DFT results

Ni₅CuP₄ (space group I4̄m2, tetragonal)
functional: r2SCAN
elastic shear modulus: 46 GPa
E-modulus: 125 GPa

Li₃Zn₄VS₈ (space group P4̄, tetragonal)
functional: r2SCAN
elastic shear modulus: 20 GPa
E-modulus: 54 GPa

cubic antiperovskite Ca₃SiO
functional: r2SCAN+rVV10
elastic shear modulus: 57 GPa
E-modulus: 134 GPa

PdAuPbP2 (space group Cmcm)
functional: r2SCAN
elastic shear modulus: 23 GPa
E-modulus: 64 GPa

ZrTa3N6 (space group P21/m)
functional: r2SCAN
elastic shear modulus: 150 GPa
E-modulus: 386 GPa

Mg₄Rh₇P₆ (space group Im3̄m, cubic)
functional: r2SCAN
elastic shear modulus: 83 GPa
E-modulus: 213 GPa

SrRh₂O₄ (space group Pnma, orthorhombic)
functional: r2SCAN
elastic shear modulus: 87 GPa
E-modulus: 227 GPa

SrCu₂Al₂ (space group I4/mmm, tetragonal)
functional: r2SCAN
elastic shear modulus: 36.3 GPa
E-modulus: 91.9 GPa

CaFeB₄ (space group Pbam, orthorhombic)
functional: r2SCAN
elastic shear modulus: 184 GPa
E-modulus: 414 GPa

MgZnHfS₄ (space group P4₁22, tetragonal)
functional: r2SCAN+rVV10
elastic shear modulus: 36 GPa
E-modulus: 94 GPa

tin diselenide (space group Pnma, orthorhombic)
functional: r2SCAN+rVV10
elastic shear modulus: 20 GPa
E-modulus: 50 GPa

VAs₂O₅ (space group C2/c, monoclinic)
functional: r2SCAN+U
elastic shear modulus: 19 GPa
E-modulus: 46 GPa